Calculated properties

Hg3Te2S (P-3m1)
functional: SevenNet-l3i5 (machine-learned potential)
lowest optical phonon at the zone centre (negative if imaginary): -91.17 cm⁻¹

TiZrN2 (P4/mmm), (001)-plane biaxial strain: -1.2%
functional: MACE-MPA-0 (machine-learned potential)
energy relative to the unstrained cell: 5.618 meV/atom
mean in-plane stress, positive in tension: -6.946 GPa

hafnium disulfide (HfS2), 2D sheet
functional: DFT-r2SCAN
mean in-plane Young's modulus of the sheet: 86.43 N/m

Hg7SeSTe5 (Cm), (001)-plane biaxial strain: +0.75%
functional: DFT (LDA)
volume: 31.6 Å³ per atom

In3CoTm8 (P63mc)
functional: DFT-PBE
formation energy: -0.36 eV per atom

PbSiCSn (P3m1), at a pressure of 1 GPa
functional: rev-vdW-DF2
remark: doubtful
density of states within about 0.2 eV of the Fermi level: 0.312 states/eV per atom

cubic lead hafnate
functional: DFT-PBE
formation energy: -2.52 eV per atom

NbOBrI, 2D sheet, -0.75% in-plane biaxial strain
functional: LAK
electron affinity: 4.69 eV

BaSb2 (P6/mmm)
functional: DFT-PBEsol
formation energy: -0.67 eV per atom

GaB2N2P (P3m1), at a pressure of 10 GPa
functional: PET-OMat-S (machine-learned potential)
lowest optical phonon at the zone centre (negative if imaginary): 115.3 cm⁻¹

Zr2SnBaO6 (Pmm2)
functional: DFT-PBEsol
calculated smallest direct gap: 2.980 eV

wurtzite copper(I) chloride (P63mc)
functional: GW (G₀W₀@LDA)
calculated smallest direct gap: 1.543 eV
experiment: CuCl (F-43m): band gap 3.4 eV (direct)

Nb2AsP (Imm2), -0.75% biaxial strain in the (001) plane
functional: PET-OMat-S (machine-learned potential)
volume: 16.9 Å³ per atom

PdNi2 (C2/c), +1.6% biaxial strain in the (010) plane
functional: PW91
density of states within about 0.2 eV of the Fermi level: 1.655 states/eV per atom
spin polarisation near the Fermi level: -78.98 %
largest spin moment on one atom: 0.709 μB

WV2NbSi8 (Pmmm), at a pressure of 2 GPa
functional: PET-OMat-S (machine-learned potential)
volume: 13.4 Å³ per atom

HfSnO4 (P21212)
functional: DFT-PBEsol
remark: doubtful
hole mass (harmonic mean over directions): 2.463 m_e